Formula & Symmetry & System & Functional & Remark & Result \\
\hline
a-InZnO (In:Zn = 1:2) & - & O atom (neighbours Zn at 1.95 Å (which has 4 O), Zn at 1.97 Å (4 O), In at 2.17 Å (5 O), In at 2.48 Å (6 O)), defect-free, quenched sample 6 & r²SCAN ΔSCF & not checked against measurements; a learned potential made the glass & E$_B$(O 1s) − ⟨E$_B$(O 1s, defect-free film)⟩ -0.30 eV \\
a-InZnO (In:Zn = 1:5) & - & O atom (of a hydroxyl; neighbours Zn at 2.01 Å (which has 4 O), Zn at 2.09 Å (4 O), In at 2.24 Å (5 O); H at 0.988 Å; 0.99 Å from the defect) at two interstitial H from a split H2 (charge 0; as one H on metal and a hydroxyl; the metals nearest to either H are Zn at 1.6 Å, Zn at 2.4 Å, Zn at 2.5 Å, In at 2.6 Å and In at 2.7 Å) & LAK ΔSCF on r²SCAN geometries & a learned potential made the glass; includes a lasting rearrangement of the glass & E$_B$(O 1s) − ⟨E$_B$(O 1s, defect-free film)⟩ 1.56 eV \\
clean Ni(111) & - & O atom (in CO; bonded to C) of reacted Mo(CO)6 (split into C5MoO5 (on Ni) and CO (on Ni)), coverage 1.20 per nm² & PBEsol ΔSCF on r²SCAN+rVV10 geometries & not checked against measurements; other products may be lower & core-level shift (CLS) of O 1s, after addition of the surface's pre-adsorption work function, with respect to O bound to C in the free hexacarbonylmolybdenum(0) molecule -3.66 eV \\
α-cristobalite SiO2(101) with 4.9 single silanols per nm² & - & O atom (in C9H24N3O3Zr; bonded to O and C; accepting 2 H bonds from O) of the adsorbed product of the step O-Zr(NEtMe)3* + O3 → O-Zr(NEtMe)2(NMeCHMe-OOOH)* (earlier: Zr(NEtMe)4 binds at O-H and loses NEtMe as HNEtMe), coverage 0.61 per nm² & HSE06 ΔSCF on r²SCAN+rVV10 geometries & not checked against measurements; the product may have lower forms; less sure, as electrons probably drifted into a level that the hole pulls down & O 1s core-level shift with respect to O bound to another O in gaseous O$_3$ -3.14 eV \\
ordered Hf$_{0.5}$Zr$_{0.5}$O$_2$ & #7 & hafnium-site platinum, polar orthorhombic phase, Hf and Zr in alternate (001) planes, charge -4, atom: O with 1 Pt at 2.03 Å, 2 Zr at 2.06 to 2.57 Å, 1 Hf at 2.10 Å and 2 O at 2.52 to 2.53 Å, 2.0 Å from the defect & HSE06 ΔSCF on r²SCAN geometries & such values missed their lab check & O 1s XPS chemical shift vs. the equivalent site in the defect-free crystal -0.45 eV; O 1s core-level shift with respect to the site-averaged pristine bulk value -0.69 eV \\
a-GaZnO (Ga:Zn = 1:2) & - & O atom (of those within 4 Å) whose 1s level changes most at interstitial H (charge -1) & r²SCAN ΔSCF & not checked against measurements; a learned potential made the glass; without the cell's charged background, about 0.2 eV higher per unit of positive charge; some sites include a lasting rearrangement of the glass; most sites probably have a lower form & mean O 1s core-level binding-energy shift over the 5 sites bonded to 4 Zn (relative to the O mean in the defect-free film) -0.68 eV \\
a-InGaO (In:Ga = 1:2) & - & O atom (neighbours Ga at 1.90 Å (which has 3 O), Ga at 1.91 Å (5 O), In at 2.14 Å (6 O); 2.98 Å from the defect) at an O vacancy holding one H (charge -1; as H on metal; the missing O was bonded to 3 Ga; nearest metals Ga at 1.9 Å, Ga at 2.2 Å, Ga at 2.5 Å, Ga at 2.5 Å and Ga at 2.9 Å) & HSE06 ΔSCF on r²SCAN geometries & not checked against measurements; a learned potential made the glass; metals trap two of the electrons, and in HSE06 such forms are almost never as stable as charge +1; includes a lasting rearrangement of the glass; without the cell's charged background, about 0.2 eV higher per unit of positive charge & E$_B$(O 1s) − ⟨E$_B$(O 1s, defect-free film)⟩ -0.43 eV \\
SiO$_2$ layer on the 4H-SiC(1-100) surface & - & O atom (bonded to 3 Si at 1.72 to 1.84 Å; 4.8 Å from the defect's centre; 5.9 Å into the amorphous SiO2 from the other interface) at an O vacancy (charge +2; 4.6 Å into the amorphous SiO2 from the interface) in a stack & r²SCAN ΔSCF on HSE06 geometries & atoms' shifts narrowly missed their lab check; one small model of the interface; atoms move off their sites; not converged with the cell's size & O 1s binding energy shift relative to the average inside the defect-free amorphous SiO$_2$ 2.96 eV \\
unfunctionalized (0001) face of hexagonal La$_2$O$_3$ & - & O atom (bonded to C, and to La of the surface; one of 3 alike) of intact adsorbed Mo(CO)6, coverage 0.83 per nm² & PBEsol ΔSCF on r²SCAN+rVV10 geometries & its lab check passed, but had no case like this; the substrate's O line converged slowly; a bond of the surface opens; a little less sure, as it converged slowly & ΔBE(O 1s) vs. the substrate peak 4.13 eV \\
tetragonal GeO$_2$ & - & complex of germanium-site antimony and a germanium vacancy defect, charge -3, atom: O with 1 Ge at 1.77 Å and 1 Sb at 1.86 Å, 1.9 Å from the defect & HSE06 ΔSCF on r²SCAN geometries & such values missed their lab check & O 1s core-level binding energy shift from the defect-free crystal -2.13 eV \\
rhombohedral LaAlO3 & R-3c & Si on Al's site next to a vacancy of La, charge -2, atom: O with 2 Al at 1.85 to 1.86 Å and 3 La at 2.59 to 2.67 Å, 2.7 Å from the defect & r²SCAN ΔSCF & such values missed their lab check & O 1s core-level binding energy shift from the defect-free crystal -0.47 eV; initial-state contribution to the O 1s core-level shift relative to the perfect crystal -0.58 eV; core-hole screening component of the oxygen 1s XPS chemical shift vs. the defect-free crystal 0.11 eV \\
clean InP(110) & - & O atom (bonded to Ru, and to P of the surface; one of 2 alike) of intact adsorbed RuO4, coverage 0.68 per nm² & PBEsol ΔSCF on r²SCAN+rVV10 geometries & not checked against measurements; partly dissociated, with a bond stretched by over 18%; at best metastable, as a reacted form is lower & O 1s binding energy shift relative to O bonded to Ru in gas-phase RuO$_4$ -4.24 eV \\
amorphous oxide with a metal composition of In:Ga:Zn = 1:4:1 & - & O atom (neighbours Ga at 1.82 Å (which has 4 O), Zn at 1.93 Å (3 O), In at 2.11 Å (6 O)), defect-free, quenched sample 4 & r²SCAN ΔSCF & not checked against measurements; a learned potential made the glass & E$_B$(O 1s) − ⟨E$_B$(O 1s, defect-free film)⟩ -0.53 eV \\
hydroxylated m-HfO$_2$(-111) with terminal and bridging OH coverages of 2.3 and 2.3 nm⁻² & - & O atom (in C10H14IrO4; bonded to C and Ir; one of 3 alike) of the adsorbed product of the step O-H* + Ir(acac)3 → O-Ir(acac)2* + Hacac, coverage 0.76 per nm² & PBEsol ΔSCF on r²SCAN+rVV10 geometries & not checked against measurements; the product may have lower forms & core-level O 1s binding-energy shift (relative to O bonded to C and Ir in gaseous Ir(acac)3) 0.21 eV \\
hydroxylated (-111) face of monoclinic-phase ZrO$_2$ bearing 4.5 bridging OH groups per square nanometer & - & O atom (bonded to C and Si, and to Zr of the surface; accepting an H bond from O) of intact adsorbed SiMe3(OEt), coverage 0.75 per nm² & PBEsol ΔSCF on r²SCAN+rVV10 geometries & not checked against measurements; a bond of the surface opens & core-level O 1s binding-energy shift (relative to O bonded to C and Si in gaseous SiMe3(OEt)) 0.29 eV \\
c-In$_2$O$_3$ & - & complex of indium-site titanium and an indium vacancy defect, charge -2, on the In site with 6 O at 2.18 Å and the In site with 6 O at 2.13 to 2.23 Å, atom: O with 3 In at 2.04 to 2.13 Å, 2.5 Å from the defect & r²SCAN ΔSCF & such values missed their lab check & O 1s core-level binding energy shift from the defect-free crystal -1.51 eV; initial-state contribution to the O 1s core-level shift relative to the perfect crystal -1.60 eV; core-hole screening component of the oxygen 1s XPS chemical shift vs. the defect-free crystal 0.09 eV \\
monoclinic HfO2(001) on amorphous SiO2 & - & O atom (bonded to 2 Hf at 1.92 to 2.39 Å and 1 Y at 2.23 Å; bonded to the added Y; 0.8 Å into the monoclinic HfO2 from the interface) at Y on Hf's site (charge -1; 0.9 Å into the monoclinic HfO2 from the interface) in a stack & PBEsol ΔSCF on HSE06 geometries & atoms' shifts narrowly missed their lab check; one small model of the interface & O 1s BE shift vs. the mean BE inside defect-free m-HfO$_2$ -0.87 eV; initial-state contribution to the O 1s core-level shift relative to the average line inside defect-free monoclinic HfO$_2$ -0.91 eV; final-state term of ΔE$_B$(O 1s) relative to the mean E$_B$ inside defect-free monoclinic HfO$_2$ 0.04 eV \\
o-Hf$_{0.5}$Zr$_{0.5}$O$_2$(100)/a-SiO$_2$ heterostructure & - & O atom (bonded to 1 Si at 1.61 Å and 1 Hf at 2.15 Å with an angle of 125°; 6.3 Å from the defect's centre; 0.7 Å into the amorphous SiO2 from the interface) at interstitial H (charge -1; 0.4 Å into the amorphous SiO2 from the interface) in a stack & r²SCAN ΔSCF on HSE06 geometries & atoms' shifts narrowly missed their lab check; one small model of the interface; the alloy is an ordered stand-in; includes this model's interface dipole & O 1s XPS shift relative to the mean line of pristine orthorhombic Hf$_{0.5}$Zr$_{0.5}$O$_2$ -0.44 eV \\
clean GaAs(110) & - & O atom (bonded to 2 O) of intact adsorbed O3, coverage 0.74 per nm² & HSE06 ΔSCF on r²SCAN+rVV10 geometries & not checked against measurements; at best metastable, as a reacted form is lower; a bond of the surface opens; less sure, as electrons probably drifted into a level that the hole pulls down & core-level shift of O 1s with respect to the O bonded to 2 O in gaseous O$_3$ -8.96 eV \\
clean Mo(110) & - & O atom (bonded to C, and to 2 Mo of the surface) of intact adsorbed COS, coverage 0.89 per nm² & r²SCAN ΔSCF on r²SCAN+rVV10 geometries & not checked against measurements; partly dissociated, with a bond stretched by over 18%; at best metastable, as a reacted form is lower & BE(O 1s) + Φ(adsorbate-free surface) − BE(O 1s, O bonded to C in COS gas) -4.60 eV; O 1s BE shift, initial-state part (adsorbate-free surface WF added, reference: O bonded to C in gas-phase COS) -0.59 eV; electronic relaxation part of the work-function-corrected oxygen 1s XPS shift vs. O attached to C in COS vapour (Φ of the adsorbate-free surface added) -4.01 eV \\
amorphous In-Zn oxide (In:Zn = 1:3) & - & O atom (of a hydroxyl; neighbours Zn at 2.00 Å (which has 4 O), Zn at 2.01 Å (4 O), In at 2.24 Å (3 O); H at 1.006 Å; 1.01 Å from the defect) at interstitial H (charge -1; as a hydroxyl; nearest metals Zn at 2.3 Å, Zn at 2.4 Å, Zn at 2.4 Å, In at 2.7 Å and Zn at 2.8 Å) & HSE06 ΔSCF on r²SCAN geometries & a learned potential made the glass; it may ionize in a larger cell; metals trap two of the electrons, and in HSE06 such forms are almost never as stable as charge +1; includes a lasting rearrangement of the glass; without the cell's charged background, about 0.2 eV higher per unit of positive charge & E$_B$(O 1s) − ⟨E$_B$(O 1s, defect-free film)⟩ 1.06 eV \\
amorphous oxide with a metal composition of In:Ga:Zn = 4:1:1 & - & O atom (of those within 4 Å) whose 1s level changes most at an O vacancy holding one H (charge -1; with two electrons trapped on metals) & LAK ΔSCF on r²SCAN geometries & not checked against measurements; a learned potential made the glass; without the cell's charged background, about 0.2 eV higher per unit of positive charge; most sites may ionize in a larger cell; some sites aren't minima in HSE06; some sites include a lasting rearrangement of the glass; most sites are probably less stable than at charge +1 & mean O 1s core-level binding-energy shift over the 3 sites bonded to 4 In (relative to the O mean in the defect-free film) -0.35 eV \\
zircon-type ZrSiO$_4$ & - & complex of silicon-site phosphorus and a zirconium vacancy defect, charge -3, atom: O with 1 P at 1.50 Å and 1 Zr at 2.10 Å, 1.5 Å from the defect & PBEsol ΔSCF on r²SCAN geometries & such values missed their lab check & O 1s core-level binding energy shift from the defect-free crystal -0.53 eV \\
β-Ga$_2$O$_3$ & #12 & complex of gallium-site zirconium and a gallium vacancy defect, charge -2, on the Ga site with 4 O at 1.84 to 1.87 Å, atom: O with 3 Ga at 1.89 to 1.94 Å, 2.0 Å from the defect & HSE06 ΔSCF on r²SCAN geometries & such values missed their lab check & O 1s XPS chemical shift vs. the equivalent site in the defect-free crystal -1.91 eV; O 1s core-level shift with respect to the site-averaged pristine bulk value -1.81 eV \\